First-principles data

DFT (LDA) gives MgNbCo2 in P4/mmm (remark: doubtful: it includes the strain energy of another functional's geometry) a formation energy per atom of -0.1 eV atom⁻¹. DFT-r2SCAN predicts that the (0001) surface of Au2In3 in P63/mmc (19.9 Å film) has an avg. NN distance r_NN of 2.798 Å, a separation of the film's two opposite outermost atomic planes of 17.97 Å and a separation of the closest pair of atoms of 2.742 Å.